According to PBEsol on HSE06+D3(BJ) geometries, the model's 31 S atoms bonded to three Mo in the monolayer MoS2 in a stack of a-HfO<sub>2</sub>/ML-MoS<sub>2</sub> (remark: atoms' shifts narrowly missed their lab check; one small model of the interface) has a mean initial-state S 2p binding-energy shift (relative to the mean line inside the monolayer MoS2) of 0.00 eV, a lowest initial-state S 2p binding-energy shift (relative to the mean line inside the monolayer MoS2) of -0.09 eV and a highest initial-state S 2p binding-energy shift (relative to the mean line inside the monolayer MoS2) of 0.13 eV.